Computed values

According to r2SCAN, an O atom (bonded to 3 Ga; 2.84 Å from the defect) at interstitial H (charge -1; as H on metal; nearest metals Ga at 1.6 Å, Ga at 2.9 Å, In at 3.4 Å, In at 3.4 Å and Ga at 3.5 Å) in amorphous In-Ga oxide (In:Ga = 1:5) (remark: such values missed their lab check; a learned potential made the glass; usually not the lowest form at this charge) has a ¹⁷O NMR quadrupolar coupling parameter C_Q of 6.66 MHz and an asymmetry parameter η of the electric field gradient tensor of 0.22.